Simulation summary

α-quartz SiO₂(101̄0) with 7.6 × 10¹⁴ vicinal silanols cm⁻², etch step (*O)3SiF + HCl(g) → (*O)2SiClF + *OH (HCl breaking the Si-O back bond), 1.31 nm² cell; r²SCAN+rVV10; product Si-Cl bond length (new bond): 2.01 Å; product O-H bond length (new bond): 0.97 Å